Simulation summary

At the revTPSS level, N6 Nb1 Ta5 (Cm) (+1% (010) biaxial strain) shows a density of states N(E) averaged over approximately E_F ± 0.4 eV of 0.116 states/eV per atom.
At the PBEsol level, Si4 Ta1 Zr1 (P2) shows a density of states N(E) averaged over approximately E_F ± 0.4 eV of 0.253 states/eV per atom.
At the optB88-vdW level, Ag5 In3 O4 (C2/m) (P = 12 GPa) shows a density of states N(E) averaged over approximately E_F ± 0.4 eV of 0.318 states/eV per atom.
According to PBEsol, Cr1 Fe1 P2 Pt2 (P-62m) has a density of states N(E) averaged over approximately E_F ± 0.4 eV of 0.627 states/eV per atom, a spin polarization near the Fermi level of -32.08 % and a highest spin magnetic moment among all atomic sites of 2.519 Bohr magnetons.
According to LDA, As4 Ca3 Cl4 P2 (P3m1) (remark: doubtful) has a density of states N(E) averaged over approximately E_F ± 0.4 eV of 0.416 states/eV per atom.
At the LDA level, Ru2IrAg (Pmm2) (+0.5% biaxial strain in the (001) plane) shows a density of states N(E) averaged over approximately E_F ± 0.4 eV of 1.139 states/eV per atom.
According to PBEsol, μ-Nb6Co7 (R-3m) (+1% biaxial strain in the (0001) plane) has a density of states N(E) averaged over approximately E_F ± 0.4 eV of 1.249 states/eV per atom, a spin polarization near the Fermi level of -4.07 %, a highest spin magnetic moment among all atomic sites of 0.849 Bohr magnetons, a strain-induced change in total energy of 2.956 meV per atom and a mean biaxial stress (tension positive) of 4.101 GPa.
At the PBEsol level, Mn1 Mo1 N2 (P-6m2) (under biaxial strain of +2% in the (11-20) plane, other dimensions fixed) shows a density of states N(E) averaged over approximately E_F ± 0.4 eV of 0.466 states/eV per atom, a highest spin magnetic moment among all atomic sites of 2.200 Bohr magnetons and a mean biaxial stress (tension positive) of 13.96 GPa.
At the optB88-vdW level, S7 Se3 Ti5 (P3m1) (in the Hf5S7Se3 lattice) (remark: doubtful) shows a density of states N(E) averaged over approximately E_F ± 0.4 eV of 0.257 states/eV per atom.
At the LDA level, Mo3 S8 Ta1 (P-6m2) (under biaxial strain of +3% in the (0001) plane, other dimensions fixed) shows a density of states N(E) averaged over approximately E_F ± 0.4 eV of 0.182 states/eV per atom.
At the r²SCAN+rVV10 level, Nb1 S8 W3 (Pmm2) (-2.4% strain applied along the [001] axis) shows a density of states N(E) averaged over approximately E_F ± 0.4 eV of 0.221 states/eV per atom.
According to PBE, Cu5 Ta1 (R-3c) has a density of states N(E) averaged over approximately E_F ± 0.4 eV of 0.506 states/eV per atom.
At the PBEsol level, Hf8Al4CN3 (P-3m1) shows a density of states N(E) averaged over approximately E_F ± 0.4 eV of 0.335 states/eV per atom.
At the PBEsol level, Au4 Hf3 (R-3) (in the Th3Au4 lattice) (remark: doubtful: a control may not isolate what it is meant to, or may not be quite as described) shows a density of states N(E) averaged over approximately E_F ± 0.4 eV of 0.825 states/eV per atom.
At the WC level, B2 MnAu (+3% (111) biaxial strain) shows a density of states N(E) averaged over approximately E_F ± 0.4 eV of 0.592 states/eV per atom and a highest spin magnetic moment among all atomic sites of 3.997 Bohr magnetons. In the lab, unstrained MnAu (phase not stated) shows an ordered moment of 4.6 μB (for Mn, neutron diffraction).
At the r2SCAN level, Ag1 Au1 Pd6 Sn4 (P-3m1) (remark: doubtful) shows a density of states N(E) averaged over approximately E_F ± 0.4 eV of 0.319 states/eV per atom.
According to r²SCAN+rVV10, Re2 S4 Se3 Te1 W2 (Pm) (P = 2 GPa) has a density of states N(E) averaged over approximately E_F ± 0.4 eV of 0.367 states/eV per atom.
At the r2SCAN level, Mo4 N6 W1 Zr1 (P3m1) shows a density of states N(E) averaged over approximately E_F ± 0.4 eV of 0.406 states/eV per atom.
According to revPBE, Hf1 N3 Ta1 Zr1 (P21/m) has a density of states N(E) averaged over approximately E_F ± 0.4 eV of 0.347 states/eV per atom.
According to PBE, Cr1 N3 Nb1 Ti1 (P-3m1) (P-3m1 ordered phase, 0% dissimilar pairs) has a density of states N(E) averaged over approximately E_F ± 0.4 eV of 0.424 states/eV per atom, a spin polarization near the Fermi level of -1.42 % and a highest spin magnetic moment among all atomic sites of 2.546 Bohr magnetons.
At the rev-vdW-DF2 level, C3 Ge3 Si4 Sn2 (P3m1) (+1.6% strain applied along the [1-100] axis) shows a density of states N(E) averaged over approximately E_F ± 0.4 eV of 0.174 states/eV per atom, a strain-induced change in total energy of 2.138 meV per atom and a tension-positive uniaxial stress of 2.381 GPa.
At the PBEsol level, Li1 Na1 O8 Ti4 (F-43m) shows a density of states N(E) averaged over approximately E_F ± 0.4 eV of 0.345 states/eV per atom.
According to optB88-vdW, Mn2 S3 Zn1 (C2/m) (ordered variant in Immm) (remark: not the ground state) has a density of states N(E) averaged over approximately E_F ± 0.4 eV of 0.576 states/eV per atom, a spin polarization near the Fermi level of -23.77 % and a highest spin magnetic moment among all atomic sites of 3.820 Bohr magnetons.
At the revTPSS level, Nb3TaO8 (C222) (+2.25% shear strain between [100] and [001]) shows a density of states N(E) averaged over approximately E_F ± 0.4 eV of 0.194 states/eV per atom.
At the PBE level, S1 Se7 V2 W2 (P3m1) shows a density of states N(E) averaged over approximately E_F ± 0.4 eV of 0.250 states/eV per atom, a spin polarization near the Fermi level of -18.63 % and a highest spin magnetic moment among all atomic sites of 1.072 Bohr magnetons.
According to LDA, Ge1 Ni8 Si7 (Pm) has a density of states N(E) averaged over approximately E_F ± 0.4 eV of 0.282 states/eV per atom.
According to r2SCAN, Co4 Fe7 Pt3 (P4/mmm) has a density of states N(E) averaged over approximately E_F ± 0.4 eV of 0.505 states/eV per atom, a spin polarization near the Fermi level of -50.70 % and a highest spin magnetic moment among all atomic sites of 3.337 Bohr magnetons.
At the PW91 level, Mo1 Nb2 O8 Zr1 (Pmm2) shows a density of states N(E) averaged over approximately E_F ± 0.4 eV of 0.830 states/eV per atom.
At the r2SCAN level, Hf1 O4 W1 (P21/c) (+1% strain applied along the [010] axis) shows a density of states N(E) averaged over approximately E_F ± 0.4 eV of 0.549 states/eV per atom.
At the r2SCAN level, Si6Ge3CSn2 (Cm) (-1.5% biaxial strain in the (001) plane) shows a density of states N(E) averaged over approximately E_F ± 0.4 eV of 0.101 states/eV per atom, a strain-induced change in total energy of 5.388 meV per atom and a mean biaxial stress (tension positive) of -2.587 GPa.
At the PBE level, Hf5 N6 Nb1 (P-3m1) shows a density of states N(E) averaged over approximately E_F ± 0.4 eV of 0.327 states/eV per atom.
According to PBEsol, Ba2LaCu2TlO7 (Pmm2) (+1% uniaxial strain along [001], other dimensions held) (remark: doubtful) has a density of states N(E) averaged over approximately E_F ± 0.4 eV of 0.161 states/eV per atom.